Relaxed structures from a DFT study of Ti substituting for Co at the coincidence interface of B20 CoSi(001) with O-terminated α-quartz SiO2(0001)

They can include metastable forms and reference structures, such as a clean host or a free molecule. Learned potentials proposed many of the starting structures, and made any amorphous part.

A slab (Co80O84Si116Ti, net moment 20.6 μB), relaxed in r2SCAN with the first 53 atoms held:
281
Lattice="8.7644 0 0 -4.3822 17.5288 0 0 0 35.24" pbc="T T F"
Si 1.779 1.91 15.223
Si 1.935 6.838 15.227
Si 5.923 9.866 15.174
Si 1.665 12.05 15.224
Si -2.712 14.77 15.237
Si 5.79 0.029 15.268
Si 5.902 5.007 15.296
O 5.599 11.293 15.894
O 2.257 5.487 15.989
O 2.32 0.68 16.086
O -2.026 13.551 16.119
O 5.605 1.396 16.151
O 0.958 2.953 16.174
O -3.425 15.816 16.23
O 1.158 16.252 16.186
O 5.63 6.295 16.271
O 6.083 8.739 16.335
O 1.351 13.187 16.349
O 1.503 8 16.36
O 1.635 10.843 16.373
O 6.093 3.86 16.478
Si -2.283 12.115 17.011
Si 5.41 2.585 17.376
Si 5.689 7.503 17.513
Co 2.191 9.478 17.699
Si 1.246 11.928 17.727
Si 1.324 3.064 17.773
Si 1.353 16.142 17.834
Si -3.097 16.15 17.826
Co 2.169 0.791 17.932
Co 6.529 5.221 17.875
Co 2.159 5.287 17.875
Si 1.224 7.343 17.906
Co -2.199 9.685 18.043
Co 2.145 14.01 18.05
Co 6.538 0.801 18.093
Co -2.212 14.024 18.121
Si -0.047 0.686 18.599
Si -0.047 5.081 18.567
Si -0.059 9.455 18.641
Si 4.325 13.792 18.649
Co 3.506 2.916 18.703
Si 4.292 5.077 18.677
Si 4.324 9.534 18.676
Co -0.844 11.763 18.687
Si 4.316 0.619 18.761
Co 7.871 2.94 18.836
Co -0.959 7.318 18.767
Co 3.523 7.393 18.766
Si -0.055 13.936 18.759
Co 3.342 11.687 18.855
Co -0.933 16.084 18.909
Co 3.48 16.097 18.883
O 3.847 3.489 6.538
O -0.761 5.767 6.503
O 3.689 8.129 6.609
O -0.452 11.112 6.557
O -0.419 16.077 6.575
O 7.139 1.267 6.731
O 3.516 12.853 6.783
O 6.396 2.264 7.751
O 1.088 4.449 7.752
O 1.149 9.535 7.788
O 1.084 14.443 7.925
O 2.404 15.056 7.936
O 2.388 5.028 8.034
Si -0.183 5.533 7.992
Si 3.532 3.784 8.101
Si 3.531 8.8 8.07
O 2.456 10.098 8.08
Si -0.074 10.659 8.058
Si 3.466 13.759 8.115
Si -0.101 15.624 8.087
Si 7.649 1.364 8.268
O 4.852 14.473 8.534
O 0.299 2 8.615
O 4.867 9.468 8.675
O 0.43 6.815 8.752
O -1.313 9.95 8.806
O -1.335 14.918 8.845
O 2.893 2.533 8.914
O 4.759 4.418 8.935
O 7.416 4.909 8.924
O 0.468 11.817 9.04
O 0.448 16.807 9.044
O 3.003 7.641 9.071
O 7.361 0.18 9.312
O 2.984 12.825 9.345
Si 6.143 9.565 9.649
Si -2.714 14.599 9.605
Si 1.508 2.201 9.672
Si 6.116 4.527 9.796
Si 1.613 7.201 9.768
Si 1.657 12.229 10.036
Si 1.663 17.112 10.049
O 6.434 8.154 10.388
O -2.513 13.224 10.434
O 1.641 0.843 10.513
O 6.432 3.108 10.526
O 1.102 8.461 10.643
O 1.171 3.412 10.688
O -3.091 15.757 10.665
O 1.897 5.978 10.783
O 5.811 10.657 10.803
O 2.12 15.775 10.827
O 5.869 5.642 10.949
O 2.116 10.938 10.896
O 5.529 0.692 11.112
O 1.069 13.343 11.062
Si -2.837 12.091 11.519
Si -2.985 17.125 11.495
Si 1.473 4.678 11.625
Si 6.086 7.116 11.561
Si 1.506 9.65 11.632
Si 5.979 2.116 11.723
Si 1.544 14.669 11.845
O 4.733 7.598 12.311
O 4.552 12.431 12.309
O 0.129 10.05 12.372
O 4.407 17.282 12.363
O 4.731 2.752 12.512
O 0.103 4.941 12.45
O -1.694 17.084 12.465
O 2.694 4.421 12.646
O -1.657 12.009 12.643
O 0.271 15.275 12.617
O 7.235 1.895 12.723
O -1.484 7.053 12.669
O 2.619 9.186 12.7
O 2.718 14.29 12.894
Si 8.18 0.796 13.449
Si 3.839 8.402 13.371
Si -0.638 11.012 13.387
Si -0.651 16.327 13.415
Si 3.779 3.599 13.489
Si -0.538 6.01 13.468
Si 3.832 13.283 13.467
O 0.698 1.521 14.087
O 0.285 17.456 14.109
O 0.655 6.791 14.223
O 4.75 9.492 14.163
O 0.442 11.906 14.204
O 4.721 4.653 14.302
O 4.941 14.137 14.266
O -1.427 10.051 14.434
O 3.05 2.637 14.537
O 3.241 7.379 14.456
O 3.068 12.245 14.477
O -1.494 15.451 14.475
O 7.267 0.054 14.586
O 7.304 5.21 14.552
Co 1.254 2.033 20.028
Si 6.481 4.246 20.011
Si 2.145 4.277 20.016
Co 1.261 6.41 20.046
Co 5.623 6.395 20.026
Si 2.136 8.65 20.028
Co 1.223 10.753 19.993
Co 5.625 2.045 20.086
Si 6.486 8.63 20.066
Co 5.627 10.809 20.117
Si -2.284 12.993 20.101
Si 2.109 13.037 20.117
Co -3.166 15.181 20.126
Si -2.277 17.418 20.111
Si 2.131 17.409 20.13
Co 1.234 15.188 20.176
Si 3.48 2.068 20.887
Si 7.876 2.067 20.903
Co 4.377 4.189 20.941
Si -0.886 6.44 20.853
Si 3.492 6.445 20.864
Si -0.911 10.833 20.864
Si 3.49 10.826 20.912
Si 3.489 15.206 20.947
Co 0.022 4.185 20.966
Co 0.008 8.595 20.966
Co 4.387 8.583 20.972
Co 0.008 12.947 21.006
Co 4.363 12.952 21.039
Si -0.917 15.21 20.976
Co 0.008 17.352 21.049
Co 4.376 17.354 21.039
Co 2.189 5.116 22.212
Co 6.566 5.115 22.176
Si 1.313 7.253 22.249
Co -2.206 9.505 22.227
Co 2.183 9.524 22.212
Co 2.163 0.754 22.258
Co 6.572 0.757 22.276
Si 1.309 2.876 22.301
Si 5.67 2.884 22.294
Si 5.701 7.254 22.259
Si 1.287 11.63 22.316
Si 5.705 11.646 22.337
Co -2.221 13.883 22.276
Co 2.197 13.884 22.285
Si -3.088 16.026 22.357
Si 1.288 16.034 22.376
Si -0.073 5.084 23.07
Si 4.316 5.062 23.079
Co -0.935 7.322 23.115
Co 3.45 7.303 23.114
Si -0.085 9.468 23.105
Si 4.328 9.453 23.113
Si -0.086 13.842 23.141
Si -0.071 0.697 23.175
Si 4.269 0.684 23.193
Co 3.445 2.912 23.165
Co 7.793 2.945 23.155
Co -0.935 11.685 23.193
Co 3.423 11.702 23.195
Si 4.336 13.827 23.18
Co -0.975 16.11 23.217
Co 3.418 16.095 23.21
Co 5.607 2.001 24.429
Si 2.122 4.235 24.445
Co 1.251 6.381 24.368
Co 5.634 6.386 24.384
Co 1.287 10.705 24.424
Co 1.234 2.01 24.462
Si 6.517 4.266 24.502
Si 2.15 8.584 24.452
Si 6.537 8.629 24.497
Co 5.629 10.763 24.466
Co 1.277 15.133 24.467
Co -3.163 15.161 24.516
Si 2.126 12.945 24.61
Si -2.248 13.001 24.596
Si 2.108 17.401 24.634
Si -2.299 17.368 24.675
Si -0.943 15.144 25.25
Si 7.884 2.124 25.33
Co 4.384 4.227 25.312
Co 0 4.262 25.305
Si -0.855 6.467 25.282
Si 3.521 6.457 25.277
Co 4.4 8.546 25.3
Co 0.025 8.58 25.303
Co -0.042 13.036 25.331
Si 3.481 15.107 25.326
Si 3.473 2.106 25.357
Si 3.498 10.799 25.367
Si -0.782 10.857 25.431
Co 4.402 12.924 25.423
Co 4.296 17.392 25.446
Co -0.033 17.342 25.521
Co 2.16 5.181 26.488
Co 6.562 5.212 26.571
Co 2.231 9.373 26.578
Co -2.176 9.517 26.595
Co 2.164 0.859 26.732
Co 6.503 1.023 26.688
Co 1.14 11.462 26.848
Co 2.218 13.691 26.781
Co -2.234 13.91 26.831
Co 2.209 16.273 26.76
Si 1.245 3.004 26.866
Si 1.267 7.278 26.867
Si 5.664 7.313 26.862
Si 5.719 11.591 26.939
Si 5.636 3.097 26.955
Co 0.267 15.055 27.149
Co 7.841 3.125 27.449
Co -0.912 7.366 27.424
Si -1.512 16.334 27.405
Si 4.372 1 27.538
Co 3.41 3.147 27.505
Si 4.422 5.205 27.457
Co 3.45 7.259 27.456
Si 4.378 9.395 27.516
Si -0.05 9.48 27.528
Co 3.465 11.498 27.514
Si -0.093 1.011 27.59
Si -0.034 5.211 27.566
Si -0.33 12.929 27.608
Ti 4.668 16.071 27.568
Si 4.373 13.517 27.779
Si 2.432 15.061 28.631
Si 2.441 5.538 28.767
Si 1.943 10.337 28.752

A slab (Co80O84Si116Ti, net moment 19 μB), relaxed in r2SCAN with the first 53 atoms held:
281
Lattice="8.7644 0 0 -4.3822 17.5288 0 0 0 35.24" pbc="T T F"
Si 1.779 1.91 15.223
Si 1.935 6.838 15.227
Si 5.923 9.866 15.174
Si 1.665 12.05 15.224
Si -2.712 14.77 15.237
Si 5.79 0.029 15.268
Si 5.902 5.007 15.296
O 5.599 11.293 15.894
O 2.257 5.487 15.989
O 2.32 0.68 16.086
O -2.026 13.551 16.119
O 5.605 1.396 16.151
O 0.958 2.953 16.174
O -3.425 15.816 16.23
O 1.158 16.252 16.186
O 5.63 6.295 16.271
O 6.083 8.739 16.335
O 1.351 13.187 16.349
O 1.503 8 16.36
O 1.635 10.843 16.373
O 6.093 3.86 16.478
Si -2.283 12.115 17.011
Si 5.41 2.585 17.376
Si 5.689 7.503 17.513
Co 2.191 9.478 17.699
Si 1.246 11.928 17.727
Si 1.324 3.064 17.773
Si 1.353 16.142 17.834
Si -3.097 16.15 17.826
Co 2.169 0.791 17.932
Co 6.529 5.221 17.875
Co 2.159 5.287 17.875
Si 1.224 7.343 17.906
Co -2.199 9.685 18.043
Co 2.145 14.01 18.05
Co 6.538 0.801 18.093
Co -2.212 14.024 18.121
Si -0.047 0.686 18.599
Si -0.047 5.081 18.567
Si -0.059 9.455 18.641
Si 4.325 13.792 18.649
Co 3.506 2.916 18.703
Si 4.292 5.077 18.677
Si 4.324 9.534 18.676
Co -0.844 11.763 18.687
Si 4.316 0.619 18.761
Co 7.871 2.94 18.836
Co -0.959 7.318 18.767
Co 3.523 7.393 18.766
Si -0.055 13.936 18.759
Co 3.342 11.687 18.855
Co -0.933 16.084 18.909
Co 3.48 16.097 18.883
O 3.845 3.489 6.539
O -0.764 5.769 6.506
O 3.687 8.128 6.609
O -0.45 11.109 6.555
O -0.423 16.076 6.577
O 7.14 1.266 6.732
O 3.517 12.858 6.78
O 1.089 4.451 7.748
O 6.397 2.263 7.753
O 1.15 9.534 7.791
O 1.087 14.445 7.923
O 2.408 15.058 7.94
O 2.389 5.029 8.035
Si -0.182 5.533 7.993
Si 3.533 3.785 8.102
Si 3.532 8.8 8.07
O 2.457 10.098 8.081
Si -0.073 10.659 8.057
Si 3.469 13.76 8.115
Si -0.098 15.625 8.088
Si 7.651 1.363 8.269
O 4.858 14.47 8.532
O 0.301 2 8.615
O 4.869 9.468 8.672
O 0.432 6.814 8.754
O -1.311 9.952 8.806
O 2.895 2.534 8.916
O 4.76 4.419 8.935
O 7.417 4.909 8.926
O -1.33 14.918 8.852
O 0.469 11.82 9.037
O 0.451 16.81 9.041
O 3.006 7.642 9.074
O 7.363 0.18 9.315
O 2.986 12.826 9.346
Si 6.144 9.565 9.648
Si -2.712 14.599 9.605
Si 1.509 2.201 9.673
Si 6.117 4.528 9.797
Si 1.616 7.201 9.77
Si 1.658 12.23 10.035
Si 1.664 17.113 10.049
O 6.434 8.153 10.386
O -2.513 13.223 10.435
O 1.642 0.843 10.514
O 6.432 3.109 10.527
O 1.103 8.46 10.646
O 1.171 3.412 10.689
O -3.093 15.757 10.663
O 1.901 5.976 10.783
O 5.811 10.656 10.803
O 2.119 15.776 10.827
O 2.115 10.938 10.894
O 5.871 5.642 10.951
O 5.528 0.693 11.112
O 1.069 13.343 11.061
Si -2.837 12.09 11.519
Si -2.985 17.125 11.494
Si 1.472 4.679 11.626
Si 6.085 7.117 11.561
Si 1.506 9.651 11.632
Si 5.978 2.116 11.724
Si 1.544 14.669 11.844
O 4.732 7.598 12.31
O 4.552 12.429 12.31
O 0.102 4.944 12.448
O 0.129 10.049 12.372
O 4.407 17.282 12.363
O 4.73 2.753 12.512
O -1.694 17.081 12.464
O 2.691 4.42 12.65
O -1.657 12.008 12.643
O 0.273 15.273 12.62
O 7.234 1.896 12.724
O -1.486 7.056 12.671
O 2.621 9.19 12.7
O 2.72 14.29 12.892
Si 8.18 0.796 13.449
Si 3.839 8.403 13.371
Si -0.637 11.011 13.387
Si -0.65 16.326 13.416
Si 3.778 3.599 13.49
Si -0.539 6.011 13.468
Si 3.832 13.283 13.467
O 0.698 1.522 14.086
O 0.285 17.456 14.109
O 0.654 6.791 14.224
O 4.75 9.492 14.163
O 0.442 11.906 14.204
O 4.721 4.653 14.303
O 4.942 14.137 14.266
O -1.427 10.051 14.434
O 3.052 2.636 14.538
O 3.24 7.379 14.455
O 3.068 12.245 14.478
O -1.494 15.451 14.475
O 7.268 0.054 14.586
O 7.303 5.21 14.55
Co 1.253 2.038 20.026
Si 2.148 4.278 20.02
Si 6.479 4.25 20.012
Co 5.619 6.395 20.037
Si 2.137 8.647 20.028
Co 1.223 10.75 19.992
Co 5.624 2.05 20.083
Co 1.254 6.403 20.057
Si 6.48 8.627 20.07
Co 5.627 10.805 20.117
Si -2.287 12.989 20.096
Si 2.108 13.036 20.115
Co -3.167 15.183 20.119
Si -2.277 17.421 20.104
Si 2.13 17.41 20.127
Co 1.235 15.188 20.172
Si 3.48 2.076 20.886
Si 7.875 2.072 20.902
Co 4.375 4.195 20.947
Si -0.894 6.442 20.862
Si 3.492 6.447 20.878
Si -0.913 10.829 20.859
Si 3.49 10.821 20.91
Si 3.486 15.204 20.943
Co 0.021 4.194 20.97
Co 0.01 8.585 20.966
Co 4.384 8.58 20.98
Co 0.009 12.946 21.003
Co 4.361 12.951 21.034
Si -0.914 15.206 20.968
Co 0.008 17.353 21.045
Co 4.376 17.357 21.031
Co 2.167 0.761 22.246
Co 2.179 5.117 22.219
Co 6.564 5.116 22.187
Co -2.21 9.497 22.231
Co 2.184 9.517 22.212
Co 6.567 0.761 22.266
Si 1.309 2.887 22.3
Si 5.667 2.894 22.291
Si 1.309 7.248 22.271
Si 5.694 7.25 22.283
Si 1.292 11.628 22.3
Si 5.702 11.641 22.332
Co -2.216 13.88 22.263
Co 2.185 13.885 22.289
Si -3.087 16.026 22.332
Si 1.285 16.026 22.379
Si -0.074 5.089 23.09
Si 4.313 5.07 23.097
Co -0.941 7.318 23.137
Co 3.451 7.299 23.134
Si 4.333 9.445 23.128
Si -0.086 9.464 23.091
Si -0.079 0.703 23.157
Si 4.273 0.694 23.175
Co 3.438 2.933 23.172
Co 7.791 2.961 23.151
Co -0.928 11.687 23.173
Co 3.422 11.693 23.18
Si -0.084 13.841 23.154
Si 4.323 13.832 23.168
Co -0.962 16.101 23.196
Co 3.407 16.074 23.2
Co 1.234 2.033 24.447
Co 5.599 2.02 24.412
Co 1.247 6.382 24.413
Co 5.635 6.378 24.423
Si 2.159 8.608 24.443
Co 1.281 10.722 24.409
Si 2.12 4.239 24.499
Si 6.506 4.263 24.532
Si 6.518 8.615 24.523
Co 5.653 10.76 24.47
Si -2.234 13.021 24.544
Co 1.277 15.111 24.516
Co -3.152 15.171 24.461
Si 2.112 12.935 24.587
Si -2.296 17.39 24.587
Si 2.099 17.399 24.592
Si 7.867 2.1 25.298
Co -0.015 4.239 25.335
Si 3.525 6.436 25.319
Si -0.871 6.463 25.319
Co 4.389 8.544 25.349
Co 0 8.622 25.301
Si 3.511 10.832 25.343
Si -0.929 15.195 25.274
Co 4.308 17.406 25.33
Si 3.479 2.062 25.351
Co 4.374 4.215 25.351
Si -0.799 10.844 25.355
Co 4.449 12.927 25.376
Co -0.079 13.056 25.376
Si 3.564 15.161 25.396
Co -0.045 17.328 25.448
Co 2.228 9.474 26.542
Co 6.456 0.998 26.643
Co 2.172 5.151 26.59
Co 6.556 5.205 26.625
Si 1.322 7.342 26.603
Co -2.152 9.5 26.629
Co 2.113 0.789 26.663
Co 2.299 13.717 26.669
Co -2.249 14.026 26.734
Co 2.157 16.291 26.725
Si 1.246 2.949 26.88
Co 1.121 11.585 26.908
Si 5.673 11.566 26.882
Si 5.617 3.075 27.031
Si 5.668 7.299 26.957
Co -3.953 16.032 27.334
Si -0.134 0.825 27.431
Co 7.83 3 27.446
Si -1.647 16.29 27.45
Si 4.325 0.778 27.53
Co 3.428 2.983 27.491
Si 4.297 5.154 27.541
Co 3.409 7.303 27.5
Co -0.818 7.356 27.509
Si 4.363 9.42 27.532
Si 0.016 9.49 27.539
Co 3.504 11.569 27.497
Si -0.869 12.4 27.511
Ti 0.419 14.839 27.504
Si -0.076 5.076 27.589
Si 4.423 13.645 27.61
Si 2.859 15.198 28.549
Si 1.519 6.412 28.743
Si 2.019 10.369 28.74
